## amorphous SiO2 with 4.1 OH per nm², reaction [C4H9O3P]H* + HfI4 → [C4H9O3P]HfI3* + HI at a full inhibitor layer of butylphosphonic acid (bound by BuPO3H2 + OH* → PC4H10O3* + H2O; 3.4 per nm²), 1.45 nm² cell, gas at 10 Pa
transition-state theory on optB88-vdW//r²SCAN+rVV10 results
remark: not checked against measurements; one patch of a glass that a learned potential made; the slab has a lower form; with estimated vibrations
Arrhenius activation energy of the surface reaction starting from the adsorbed state at 250 °C: 0.14 eV
log k (base 10, k in s⁻¹) for the surface reaction from the adsorbed state at 250 °C: 11.8
log10 of the reactive sticking probability at 250 °C: 0.0

## a-Al2O3/a-InGaZn4O7 interface with a nearby oxygen vacancy, 2.1 Å into the amorphous Al2O3 from interface 2, total charge +1, reaction: H in the O vacancy → the vacancy + H on a nearby anion
r2SCAN results
remark: one path at one site in one model; not checked against measurements
Ea,rev: 1.06 eV

## rhombohedral lanthanum aluminum oxide [No. 167], oxygen divacancy (VO–VO), most stable configuration of each charge state
r2SCAN results
remark: rough, as the host's stress is far from linear; not checked against measurements
defect relaxation volume in charge state +1 at EF = E_VBM: -1.2 Å³
V_rel (q = +1, EF = CBM): -2.1 Å³

## t-ZrO2 (space group P42/nmc) with 12.5% V on the cation sublattice and 3.12% compensating cation vacancies per cation site, stress-free, Zr27V4O64 SQS supercell, one configuration
LDA results
remark: the same calculation in r2SCAN+rVV10 missed its lab check; the tetragonal cell is distorted, and is tetragonal only on average
energy relative to the polar orthorhombic Pca2_1 phase: -30.2 meV per formula unit